Computed values

crystal, space group, case, functional, result
CsRbO, F-43m, -1.5% biaxial strain in the (001) plane, DFT-PBEsol, calculated density 4.879 g/cc; mean nearest-neighbor separation 2.959 Å; shortest bond length from O to its first coordination sphere 2.959 Å; maximum first-shell bond length around oxygen 2.959 Å; perpendicular strain ε⊥ along the (001) normal 0.370 %
In4Sb3Bi, Cm, -, DFT-PBEsol, calculated density 6.053 g/cc; mean nearest-neighbor separation 2.832 Å; lattice parameter along the a axis 15.25 Å; lattice constant b 9.264 Å; lattice parameter c 11.07 Å; angle β between the conventional lattice vectors a and c 133.5 degrees
ZnLu2O4, I4/mmm, -, DFT-PBEsol, calculated density 9.584 g/cc; mean nearest-neighbor separation 1.996 Å; lattice parameter along the a axis 3.780 Å; lattice parameter c 11.62 Å; avg. NN distance at the Zn site (6 neighbors) 1.982 Å
MoN₂Ta, P-6m2, -, DFT-PBEsol, calculated density 12.28 g/cc; mean nearest-neighbor separation 2.192 Å; lattice parameter along the a axis 2.893 Å; lattice parameter c 5.688 Å; avg. NN distance at the Mo site (6 neighbors) 2.190 Å
CGeTa₂, R-3m, -, DFT-PBEsol, calculated density 13.04 g/cc; mean nearest-neighbor separation 2.324 Å; lattice parameter along the a axis 3.150 Å; avg. NN distance at the Ge site (12 neighbors) 2.978 Å
Mn₅Ni₂Pt₃, P4/mmm, -, DFT-PBEsol, calculated density 12.14 g/cc; mean nearest-neighbor separation 2.584 Å; lattice parameter along the a axis 2.852 Å; lattice parameter c 16.43 Å; avg. NN distance at the Mn site (12 neighbors) 2.687 Å
ordered TiS₀.₅Se₁.₅, P-3m1, P-3m1 order with 25% unlike pairs, PBE+D3(BJ), calculated density 5.083 g/cc; mean nearest-neighbor separation 2.496 Å; lattice parameter along the a axis 3.446 Å; lattice parameter c 23.16 Å
Mn₂NiPdSb₂, R3m, -, DFT-PBEsol, calculated density 8.079 g/cc; mean nearest-neighbor separation 2.533 Å; lattice parameter along the a axis 4.210 Å; lattice parameter c 20.83 Å; avg. NN distance at the Pd site (8 neighbors) 2.633 Å